Calculated properties

With r²SCAN, we obtain for monoclinic Ag₃GaMgZn [P2₁/m] an ε2^inter(3 eV) of 8.5 and an ε2^inter(5 eV) of 2.6.